First-principles data

| crystal | space group | method | result |
|---|---|---|---|
| Mg3AsP | R-3 | r2SCAN+rVV10 | magnetic moment per atom 0.00 Bohr magnetons per atom |
| PtPd2Nb | I4/mmm, #139 | r2SCAN, from the optical spectrum | ħω_p (Drude) 4.81 eV |